Formula & Symmetry & Theory & Remark & ΔE$_{mix}$ vs. Fm-3m Rb$_2$NaInF$_6$ and Fm-3m K$_2$NaInF$_6$ [meV/atom] \\
\hline
KRbNaInF$_6$ & F-43m & LDA+SOC & doubtful: the cell and its end members may not have kept one structure & 0.760 \\